First-principles data

tetragonal MgBeHg₂Te₄ [I-42m, No. 121] by LDA → CBM effective mass 0.05 m0
monoclinic KRbNa₂ZrS₃Se [Cm, No. 8] by GGA-PBEsol → CBM effective mass 0.62 m0
monoclinic HgZnSeTe [Cc, No. 9] by AK13 → CBM effective mass 0.11 m0
Mg2Cd2SeS3 [P1] by r²SCAN → CBM effective mass 0.21 m0
trigonal TiSn₂S₄Se₂ [P-3m1, No. 164] by r2SCAN+rVV10 (remark: doubtful) → CBM effective mass 0.50 m0
rhombohedral GaBP₂ [R3m, No. 160] by r²SCAN → CBM effective mass 0.31 m0
monoclinic Bi₂SO₆ [C2/c, No. 15] by LDA (remark: doubtful) → CBM effective mass 0.56 m0
tetragonal CaZnGeS₄ [I-4, No. 82] by vdW-DF-cx → CBM effective mass 0.45 m0